Calculated properties

Ga on Al's site next to Ge on Al's site in wurtzite AlN (P63mc) (charge 0, spin 1/2, about Cs symmetry, nucleus: Al with 4 N at 1.86 to 1.90 Å, 3.16 Å from the atom with the most spin, mean of 2 alike) was studied in r2SCAN on HSE06 geometries (remark: this charge is never the stable one), where its quadrupole coupling constant C_Q(²⁷Al) equals 2.01 MHz and its integrated spin magnetization in the atom's Voronoi volume equals 0.010 electrons.

Within PBEsol on HSE06 geometries, a Co_Al center in corundum (Al2O3) (charge +1, spin 1/2, about C3 symmetry, nucleus: Al with 6 O at 1.83 to 2.01 Å, 2.64 Å from the atom with the most spin) is found to have a quadrupole coupling constant C_Q(²⁷Al) of 4.44 MHz and an integrated spin magnetization in the atom's Voronoi volume of 0.002 electrons.

Al on Si's site next to Al on Si's site in Si2N2O (Cmc21) (charge 0, spin 1, about C1 symmetry, nucleus: Al with 1 O at 1.70 Å and 3 N at 1.81 to 1.87 Å, part of the defect, 1.87 Å from the atom with the most spin) was studied in DD-PBE0 on HSE06 geometries, where its quadrupole coupling constant C_Q(²⁷Al) equals 6.79 MHz and its integrated spin magnetization in the atom's Voronoi volume equals -0.003 electrons.

The (Y_Zr + Al_Si) complex in zircon-type ZrSiO4 (charge -1, spin 1/2, about Cs symmetry, nucleus: Al with 4 O at 1.70 to 1.80 Å, part of the defect, 1.8 Å from the atom with the most spin) was studied in PBEsol on HSE06 geometries (remark: the sign means little, as η is near 1), where its quadrupole coupling constant C_Q(²⁷Al) equals -12.1 MHz.

The (W_Hf + Al_Zr) complex in HfZrO4 (Pc) (polar orthorhombic phase, Hf and Zr in alternate (001) planes, charge 0, spin 1/2, about C1 symmetry, nucleus: Al with 5 O at 1.81 to 2.06 Å, part of the defect, 3.86 Å from the atom with the most spin) was studied in r2SCAN on HSE06 geometries, where its quadrupole coupling constant C_Q(²⁷Al) equals 6.59 MHz and its integrated spin magnetization in the atom's Voronoi volume equals 0.000 electrons.